First-principles data

Crystal; Symmetry; Theory; Remark; Result
Mg2AlNbO6; No. 225; mBJ; -; median energy of optical excitations 9.737 eV
AgRhSe2; No. 166; DFT-r2SCAN; -; median energy of optical excitations 1.613 eV
Be2TeO; Cmmm; evGW0@r²SCAN; -; median energy of optical excitations 7.408 eV
rubidium hexafluorotitanate(IV); No. 225; DFT-r2SCAN; -; median energy of optical excitations 12.60 eV
KNaRb2Se2; P4mm; DFT-PBEsol; -; median energy of optical excitations 4.770 eV
Mg5HgO6; P-6m2; PBE0-1/3; doubtful: the result may have an error that comes from the set-up or the analysis; median energy of optical excitations 10.69 eV
K2TiTeO6; Fm-3m; mBJ; -; median energy of optical excitations 6.934 eV
K2HgTe2; No. 139; DFT (LDA); -; "median energy of optical excitations 4.119 eV; directional harmonic mean hole mass ⟨1/m_h*⟩⁻¹ 0.627 m_0"
CaAg2Se2; No. 139; MS0; -; median energy of optical excitations 3.781 eV
Sb3O4Br; No. 123; LAK; -; median energy of optical excitations 5.910 eV
RbNa2OCl; P4/mbm; DFT-HSE06; -; median energy of optical excitations 9.930 eV
K2Na2SSe; No. 99; HSE06+BSE; -; median energy of optical excitations 4.811 eV